formula, symmetry, theory, result
AgPb2NpS5, Cmc21, r2SCAN+rVV10, Ag–S nearest-neighbor distance 2.46 Å; Np–S nearest-neighbor distance 2.55 Å; Pb–S nearest-neighbor distance 2.78 Å
Sc₂Zr₄Sn₃C₃, C2/c, r2SCAN meta-GGA, Zr–C nearest-neighbor distance 2.29 Å; Sc–C nearest-neighbor distance 2.32 Å; Sc–Sn nearest-neighbor distance 3.11 Å
Cr₄MnGa, C2/m, r2SCAN meta-GGA, distance between nearest chromium atoms 2.54 Å; Cr–Mn nearest-neighbor distance 2.57 Å; Mn–Ga nearest-neighbor distance 2.60 Å
IrSe2, Pnma, r2SCAN meta-GGA, Ir–Se nearest-neighbor distance 2.42 Å
Nb4Mo5, P-3m1, r2SCAN meta-GGA, distance between nearest molybdenum atoms 2.69 Å; Nb–Mo nearest-neighbor distance 2.75 Å
MnCoIrSi, F4̄3m, r2SCAN meta-GGA, Co–Si nearest-neighbor distance 2.52 Å; Mn–Co nearest-neighbor distance 2.52 Å; Mn–Ir nearest-neighbor distance 2.52 Å
BaFeOsP₂, I4̄m2, r2SCAN meta-GGA, Fe–P nearest-neighbor distance 2.31 Å; Os–P nearest-neighbor distance 2.31 Å; Ba–P nearest-neighbor distance 3.37 Å
Rb2ReBr2Cl4, I4/mmm, r2SCAN+rVV10, Re–Cl nearest-neighbor distance 2.36 Å; Re–Br nearest-neighbor distance 2.52 Å; Rb–Cl nearest-neighbor distance 3.56 Å
Co₄BP₃, Pm, r2SCAN meta-GGA, Co–B nearest-neighbor distance 2.07 Å; Co–P nearest-neighbor distance 2.15 Å
CsHgAsS3, P21/c, r2SCAN+rVV10, As–S nearest-neighbor distance 2.22 Å; Hg–S nearest-neighbor distance 2.49 Å; Cs–S nearest-neighbor distance 3.51 Å
Cs₃SrIn₃I₈, R3̄m, r2SCAN+rVV10, Sr–I nearest-neighbor distance 3.29 Å; In–I nearest-neighbor distance 3.48 Å; Cs–I nearest-neighbor distance 3.78 Å
Sr₂NiPd₄As₃, P4̄m2, r2SCAN meta-GGA, Ni–Pd nearest-neighbor distance 2.49 Å; Pd–As nearest-neighbor distance 2.49 Å; Sr–Ni nearest-neighbor distance 3.30 Å
Sc₃CBi, Cmmm, r2SCAN meta-GGA, Sc–C nearest-neighbor distance 2.25 Å; Sc–Bi nearest-neighbor distance 3.17 Å
BaMg₂(PO₄)₂, P3̄, r2SCAN meta-GGA, P–O nearest-neighbor distance 1.51 Å; Mg–O nearest-neighbor distance 1.89 Å; Ba–O nearest-neighbor distance 2.78 Å
AgGa3, Pmm2, r2SCAN meta-GGA, distance between nearest gallium atoms 2.68 Å; Ag–Ga nearest-neighbor distance 2.70 Å
V2Pd4Pt3, C2/m, r2SCAN meta-GGA, V–Pt nearest-neighbor distance 2.66 Å; distance between nearest palladium atoms 2.69 Å; Pd–Pt nearest-neighbor distance 2.71 Å
HgBrF₅, C2/c, r2SCAN+rVV10, Br–F nearest-neighbor distance 1.89 Å; Hg–F nearest-neighbor distance 2.12 Å
CoTa2S5, Cmcm, r2SCAN+rVV10, Co–S nearest-neighbor distance 2.22 Å; Ta–S nearest-neighbor distance 2.43 Å
Mg₃Mn₂Si₄O₁₄, C2/c, r2SCAN+U, Si–O nearest-neighbor distance 1.60 Å; Mn–O nearest-neighbor distance 1.86 Å; Mg–O nearest-neighbor distance 1.99 Å
Ba₃Ni(CN)₃, P6₃/m, r2SCAN meta-GGA, C–N nearest-neighbor distance 1.22 Å; Ni–C nearest-neighbor distance 1.78 Å; Ba–N nearest-neighbor distance 2.74 Å
ErRhB4, Pbam, r2SCAN meta-GGA, distance between nearest boron atoms 1.72 Å; Rh–B nearest-neighbor distance 2.24 Å; Er–B nearest-neighbor distance 2.60 Å
MnRuIrSi, F-43m, r2SCAN meta-GGA, Mn–Ir nearest-neighbor distance 2.57 Å; Mn–Ru nearest-neighbor distance 2.57 Å; Ru–Si nearest-neighbor distance 2.57 Å
NdNpO₂I₂, P4mm, r2SCAN+rVV10, Nd–O nearest-neighbor distance 2.34 Å; Np–O nearest-neighbor distance 2.36 Å; Np–I nearest-neighbor distance 3.38 Å; Nd–I nearest-neighbor distance 3.42 Å
La₂NiPt₃Ge₄, P4̄m2, r2SCAN meta-GGA, Ni–Ge nearest-neighbor distance 2.50 Å; Pt–Ge nearest-neighbor distance 2.50 Å; La–Ni nearest-neighbor distance 3.31 Å
MgHf₂Pd₃, P4/mmm, r2SCAN meta-GGA, Hf–Pd nearest-neighbor distance 2.79 Å; Mg–Pd nearest-neighbor distance 2.85 Å
Gd3PuB24, P4/mmm, r2SCAN meta-GGA, distance between nearest boron atoms 1.63 Å; Gd–B nearest-neighbor distance 2.99 Å; Pu–B nearest-neighbor distance 3.02 Å
BaEr₂CoO₅, Immm, r2SCAN+U, Co–O nearest-neighbor distance 1.87 Å; Er–O nearest-neighbor distance 2.21 Å; Ba–O nearest-neighbor distance 2.86 Å
Ba₂SrMg, P4mm, r2SCAN meta-GGA, Sr–Mg nearest-neighbor distance 3.63 Å; Ba–Mg nearest-neighbor distance 3.77 Å; distance between nearest barium atoms 4.36 Å
Ho₄OsBr₄, C2/c, r2SCAN+rVV10, Ho–Os nearest-neighbor distance 2.86 Å; Ho–Br nearest-neighbor distance 2.92 Å
CH8N3O4PS, C2/c, r2SCAN+rVV10, H–O nearest-neighbor distance 1.00 Å; H–N nearest-neighbor distance 1.01 Å; C–N nearest-neighbor distance 1.33 Å; P–O nearest-neighbor distance 1.51 Å; C–S nearest-neighbor distance 1.70 Å
Ca₂Zn₂Ga, Immm, r2SCAN meta-GGA, distance between nearest zinc atoms 2.57 Å; Zn–Ga nearest-neighbor distance 2.60 Å; Ca–Zn nearest-neighbor distance 3.14 Å
NbVFe, Amm2, r2SCAN meta-GGA, distance between nearest iron atoms 2.44 Å; distance between nearest vanadium atoms 2.44 Å; V–Fe nearest-neighbor distance 2.45 Å; Nb–Fe nearest-neighbor distance 2.85 Å